First-principles data

PET-MAD-S 1.6 (machine-learned potential) gives gamma-MoC [P-6m2] (at 10 GPa) an enthalpy difference with respect to the NiAs-type structure of -224.5 meV per atom. PET-MAD-S 1.6 (machine-learned potential) gives MoN [P63mc] (at 10 GPa, started as wurtzite) an enthalpy difference with respect to the NiAs-type structure of 363.5 meV per atom. r2SCAN meta-GGA predicts that PbGe [F-43m] (at 4.5 GPa) (remark: doubtful) has an enthalpy difference with respect to the NiAs-type structure of 38.50 meV per atom.